According to HSE06+D3(BJ), C28H14O6 (space group P21/c) has a CBM effective mass of 2.52 m_e.

According to MACE-MPA-0 (machine-learned potential), SnSiFe6Ge4 (space group P6/mmm) has a Hill-averaged shear modulus GH of 73.93 GPa, a modulus of elasticity (Hill average) of 185.6 GPa, a second-order elastic constant C11 of 265.7 GPa, a second-order elastic constant C12 of 110.1 GPa, a second-order elastic constant C13 of 46.73 GPa and a second-order elastic constant C33 of 219.2 GPa.

At the DD-RSH-CAM level, Ti3Pt2NiSi3 (space group Imm2) shows a theoretical energy gap of 0.96 eV.

At the MN12-L level, TlIF6 (space group R-3m) shows an optical absorption threshold at 10 per micron of 4.005 eV, a R(589 nm) of 8.506 %, a RI at 589 nm of 1.823, an extinction coefficient k at 589 nm of 0.000, a RI at 193 nm of 1.932 and an extinction coefficient k at 193 nm of 0.369.